compound & case & theory & remark & result \\
\hline
pristine (10-10) facet of β-phase Si3N4 & C atom (in C5H7O2; bonded to 3 H and C; one of 2 alike) of reacted acetylacetone (enol) (split into C5H7O2 (on Si) and H (on N)), at a coverage of 0.76/nm² & r2SCAN ΔSCF on r2SCAN+rVV10 geometries & its lab check passed, but had no case like this; other products may be lower; less sure, as electrons probably drifted into a level that the hole pulls down & core-level C 1s binding energy (from the vacuum level of the adsorbate-free surface, calibrated to one measured line) 290.97 eV \\
α-cristobalite SiO2(101) slab with single (Q3) silanols at a coverage of 4.9 nm⁻² & C atom (in C8H24GeO2SbSi2; bonded to 3 H and Si; one of 6 alike) of the adsorbed product of the step O-Ge(OMe)3* + Sb(SiMe3)3 → O-Ge(OMe)2(Sb(SiMe3)2)* + SiMe3(OMe) (earlier: Ge(OMe)4 binds at O-H and loses OMe as MeOH), at a coverage of 0.61/nm² & PBEsol ΔSCF on r2SCAN+rVV10 geometries & its lab check passed, but had no case like this; the product may have lower forms; less sure, as electrons probably drifted into a level that the hole pulls down & core-level C 1s binding energy (from the vacuum level of the adsorbate-free surface, calibrated to one measured line) 289.72 eV \\
clean monoclinic HfO2(-111) surface & C atom (in C12H10Co2O6; bonded to O, C and 2 Co) of reacted dicobalt hexacarbonyl tert-butylacetylene (rearranged), at a coverage of 0.76/nm² & HSE06 ΔSCF on r2SCAN+rVV10 geometries & its lab check passed, but had no case like this; other products may be lower; less sure, as electrons probably drifted into a level that the hole pulls down & core-level C 1s binding energy (from the vacuum level of the adsorbate-free surface, calibrated to one measured line) 291.95 eV \\
bare Cu(111) & C atom (in C2H6In; bonded to 3 H and In; one of 2 alike) of the adsorbed product of the step InMe3 → InMe2* + Me*, coverage 1.14 per nm² & r2SCAN ΔSCF on r2SCAN+rVV10 geometries & its lab check passed, but had no case like this; the product may have lower forms & core-level C 1s binding energy (from the Fermi level, calibrated to one measured line) 283.04 eV \\
α-Al2O3 (0001) (hydroxylated, bridging OH: 15.3 nm⁻²) & C atom (in a molecule with no bond to the surface; bonded to 2 H, C and S) of intact adsorbed HexSH, at a coverage of 0.73/nm² & r2SCAN ΔSCF on r2SCAN+rVV10 geometries & its lab check passed, but had no case like this & core-level C 1s binding energy (from the vacuum level of the adsorbate-free surface, calibrated to one measured line) 290.04 eV \\
hydroxylated w-ZnO(0001) with a bridging OH coverage of 5.6 nm⁻² & C atom (in CH3; bonded to 3 H, and to Zn of the surface) of reacted AlMe3 (split into C2H6Al (on O) and CH3 (on Zn)), at a coverage of 0.92/nm² & HSE06 ΔSCF on r2SCAN+rVV10 geometries & its lab check passed, but had no case like this; the slab has an unscreened polarization field; the slab's own field lowers the top's lines by roughly 0.2 eV against the substrate's; other products may be lower & core-level C 1s binding energy (from the vacuum level of the adsorbate-free surface, calibrated to one measured line) 286.33 eV \\